First-principles data

1. bare Ti(0001), O atom (in OH; bonded to H, and to 3 Ti of the surface) of reacted acetic acid (split into C2H3O (on Ti) and OH (on Ti)), coverage 0.84 per nm²: r²SCAN+rVV10 (remark: other products may be lower) d(O–H) 0.96 angstrom, distance from O to the nearest surface Ti atom 2.07 angstrom, d$_{max}$(O–Ti_surf) 2.12 angstrom, perpendicular height above the outermost heavy atom of the adsorbate-free substrate 1.3 angstrom
2. Si$_{3}$H$_{8}$* → SiH$_{3}$SiH$_{2}$SiH$_{2}$* + H* over Si-terminated CoSi$_{2}$(111) in the presence of 0.7 iPr-DAD per nm², 1.49 nm² cell, iPr-dad: 1,4-diisopropyl-1,4-diazabutadiene: RPBE//rev-vdW-DF2 (remark: not checked against measurements; an adsorbed state may be short-lived) energy of reaction with all species adsorbed separately -0.85 eV
3. amorphous InGaZnO4 (cooled at 3 K/ps), O atom (bonded to 1 In, 1 Ga and 2 Zn; 2.82 Å from the defect) (the higher in shift of 2 such) at an O vacancy with one H 3.7 Å away (charge -1; as H on metal; the missing O was bonded to 1 In, 1 Ga and 2 Zn; the metals nearest to the vacant site are Ga at 1.2 Å, Ga at 1.7 Å, Ga at 2.8 Å, Zn at 3.0 Å and In at 3.3 Å): r²SCAN (remark: not checked against measurements; a learned potential made the glass; it may ionize in a larger cell; metals trap two of the electrons, and in HSE06 such forms are almost never as stable as charge +1; without the cell's charged background, about 0.2 eV higher per unit of positive charge; with the core hole its sign may differ) initial-state oxygen 1s core-electron binding energy minus its mean value in the film without defects 0.02 eV, initial-state contribution to the O 1s binding energy shift, referenced to the same atom with no defect present -0.44 eV
4. one W interstitial in phosphorus-doped silica glass with one P per eight Si, q = +1 e, Fermi level in mid-gap, arithmetic mean over the global-minimum sites of the cells: PBEsol on r²SCAN geometries (remark: not checked against measurements; the glass is a bond-switching model) E$_{sol}$ vs. bulk W 3.92 eV, solution energy relative to an isolated W atom -5.23 eV
5. interstitial O near the interface of amorphous HfO2 on amorphous In3GaZn2O8, 4.3 Å into the amorphous In3GaZn2O8 from interface 2, bonded to 1 In + 2 O at charge +2, bonded to 3 In + 1 Zn at charge -2: HSE06 (remark: one site in one model; a metastable level; the glass itself may hold the carrier; includes a wider rearrangement of the stack; not converged with the cell's size; this method missed its lab check; includes rebonding) optical (vertical) transition level ε$_{opt}$(-1→-2) with respect to the valence band maximum of amorphous In$_{3}$GaZn$_{2}$O$_{8}$ 2.49 eV, E(q = -2, geometry of q = -1) − E(q = -2, relaxed geometry) 1.62 eV, mass-weighted structural difference between the equilibrium geometries in charge states -1 and -2 9.2 amu^½ Å
6. the reaction Al(C2H5)2(Cp)* → Al(C2H5)(Cp)* + C2H5* on Al-terminated NiAl(100): harmonic transition-state theory on RPBE//rev-vdW-DF2 (remark: an adsorbate's ring lies on the surface, and has nearly left its metal) log10 of the forward rate constant in s⁻¹ at 200 °C 8.5, log10 of the forward rate constant in s⁻¹ at 300 °C 9.2, log10 of the forward rate constant in s⁻¹ at 400 °C 9.8, 300 °C reverse rate constant per site at unit coverages, log10(k/s⁻¹) 3.9
7. a-In–Ga–Zn–O with cation ratio In:Ga:Zn = 1:2:1, Ga atom (bonded to 4 O; to 5 O without the defect; 2.30 Å from the defect) at an O vacancy (charge +2; the missing O was bonded to 2 Ga and 1 Zn; nearest metals Zn at 2.1 Å, Ga at 2.3 Å, Ga at 2.9 Å, Ga at 3.0 Å and Zn at 3.7 Å): HSE06 on r²SCAN geometries (remark: such values missed their lab check; a learned potential made the glass) ⁷¹Ga quadrupole coupling constant (C_Q) 20.3 MHz
8. aluminium nitride, $\mathrm{Ge_{Al}}$-$\mathrm{v_{N}}$ associate, q = -1, S = 1/2, approximate Cs symmetry: PBEsol on HSE06 geometries (remark: this charge is never the stable one) total net spin on aluminum atoms 0.59 electrons, total net spin on germanium atoms 0.10 electrons, total net spin on nitrogen atoms 0.32 electrons